First-principles data

With r2SCAN meta-GGA, we obtain for MoFeIrSi (R3m, no. 160) a N(E) within ~0.4 eV of E_F of 0.502 states/eV per atom and a largest local magnetic moment (spin contribution) of 2.869 Bohr magnetons.